Simulation summary

At the DD-PBE0 level, interstitial hydrogen in amorphous indium gallium zinc oxide (In:Ga:Zn = 3:1:2) (sample-averaged value) (remark: a learned potential made the glass; not checked against measurements) shows a charge transition level ε(+1/-1) below the CBM using the lowest-energy site of each charge state (-1 state restricted to the hydride) of -0.70 eV. According to LC-ωPBE-D3(BJ)/SMD//B3LYP-D4, the aqueous-phase reaction in which peroxyacetic acid oxidizes the Si–H bond of the silicon model cluster Si(SiH3)2(OH)–H (3 extra explicit H2O, [etchant] = 1 M, multistep oxidation pathway) (remark: this method missed its lab check; the change with temperature is unreliable) has a lg(k/s⁻¹) per bond from Eyring theory at 80 °C and c(etchant) = 1 mol/L of -5.4. At the hybrid DFT (HSE06) level, an O monovacancy in monoclinic HfO2 (3-fold Hf-coordinated O site, mean distance 2.08 Å, total magnetic moment 1 μB for q = +1 and 0 μB for q = 0, metastable configuration for q = 0) shows an ε(+/0) − Ev of 4.12 eV and an Ec − ε(+/0) of 1.60 eV. According to DFT (r2SCAN), the 13 O atoms (those within 4 Å of the defect) at interstitial H (charge -1; as H on metal; nearest metals Ga at 1.7 Å, Ga at 1.8 Å, Ga at 3.2 Å, Ga at 3.3 Å and Ga at 3.6 Å) in a-Ga-Zn-O (cation ratio Ga:Zn = 2:1) (remark: not checked against measurements; a learned potential made the glass; usually not the lowest form at this charge; includes a lasting rearrangement of the glass; without the cell's charged background, about 0.2 eV higher per unit of positive charge) has a mean initial-state ΔEB(O 1s) relative to the same atoms with no defect of -0.20 eV. According to HSE06 (partly with r²SCAN force constants) + T-matrix and Boltzmann transport, the oxygen monovacancy (V_O) in ZnInGaO4 [R3m] (ordered cell, site: O (nearest neighbors 1 Ga, 3 Zn), charge state: +2, defect conc.: 1e20 cm^-3, carrier scattering excluded, directional avg.) (remark: the same calculation in r2SCAN missed its lab check on dopants that give free carriers; the defect's scattering is probably a little low; the real, disordered material conducts heat much less well; probably a little high, from the phonon mesh; a lower structure may have been missed; this charge state may not be the stable one) has a κL reduction at room temperature of 27 % and a Δ(1/κ) at room temperature of 15 m K/kW. According to a mean-field microkinetic model on rev-vdW-DF2 (worse than guessing on published processes), three-reactant thermal ALD of cobalt on the Co(0001) facet, with a CoCl2 dose, then a NH3 dose, then a H2 dose (doses: 10 Pa for 2 s then 100 Pa for 10 s then 100 Pa for 10 s, with 5 s purges) (remark: this model missed its lab check; growth may be false or begin too cold, as the functionals may put it too far downhill; self-limited growth; growth may be false, as a reactant would probably just condense) has a net growth per cycle of cobalt at a deposition temperature of 200 °C of 0.43 atoms/nm². At the transition-state theory on HSE06-D3(BJ)//r²SCAN+rVV10 level, the reaction PH3(g) → PH2* + H* (dissociative adsorption) at the two atoms of one dimer (bare Si and bare Si) on clean Si(001)-2×1, with one As atom just under the site (2.36 nm² cell) (remark: r2SCAN+rVV10 missed its lab check on barriers; its electronic state is in doubt) shows a log10 of the reaction rate per free site in s⁻¹ from the gas at 1 Torr and 600 °C of 4.7, a log10 of the reaction rate per free site in s⁻¹ from the gas at 1 Torr and 800 °C of 4.3, a log10 of the reaction rate per free site in s⁻¹ from the gas at 1 Torr and 1000 °C of 4.1, a log10(k/s⁻¹) from the adsorbed state at 400 °C of 6.5, a log10(k/s⁻¹) from the adsorbed state at 600 °C of 7.9 and a log10(k/s⁻¹) from the adsorbed state at 800 °C of 8.8. According to ωB97X-D3(BJ), the transition state of the gas-phase ligand exchange Cu(acac)2 + AlH3 → CuH(acac) + AlH2(acac) (doublet path, step 2 of 2; acac: acetylacetonate) has a d(Cu–O) for the bond broken by the reaction of 1.97 Å, a Cu-O Mayer bond order (bond broken by the reaction) of 0.37, a d(Al–H) for the bond broken by the reaction of 1.76 Å, an Al-H Mayer bond order (bond broken by the reaction) of 0.38, a r_Cu–H (bond formed during the reaction) of 1.60 Å and a Mayer bond index of the Cu-H bond that the reaction creates of 0.57.